DFT results

PBEsol predicts that a neutral Ga vacancy (site 1 of 4) in Ga2AlN2P in P3m1 (36-atom cell) has a mean outward shift of the defect site's first shell of neighbours of 0.493 Å and a largest shift of a host atom of 0.493 Å.
EAM (force field) gives the (110) surface of L10 NiPt in P4/mmm (3.8 Å film) a surface energy of 2.57 J/m².
PBE+D3 predicts that the (10-10) surface of wurtzite AlP in No. 186 (13.3 Å thick) has an ionization potential of 5.67 eV.
LDA gives the (1 1 0) surface of NbAs2 in No. 12 (9.3 Å thick) a surface energy of 1.65 J/m².